First-principles data

We ran PET-OMAD-S (machine-learned potential) on a neutral hafnium monovacancy (V_Hf) (site 4 of 4) in C2 Hf4 N3 Nb1 in Cm (30-atom host supercell, chemical potentials taken from the elemental phases) and found that its formation enthalpy is 4.32 eV.

When Pd3S2 in R32 is calculated with optB88-vdW, the density of electronic states g(E) within roughly 0.2 eV on either side of the Fermi level is 0.368 states/eV per atom.

When Ag3 Pt1 in P-6m2 is calculated with OFR2, the density of electronic states g(E) within roughly 0.4 eV on either side of the Fermi level is 0.337 states/eV per atom.

When a (101)-oriented surface of Au4 Cu5 Ni1 in P4/mmm (11.0 Å thick film) is calculated with BEEF-vdW (remark: doubtful), the density of electronic states g(E) within roughly 0.2 eV on either side of the Fermi level is 0.504 states/eV per atom.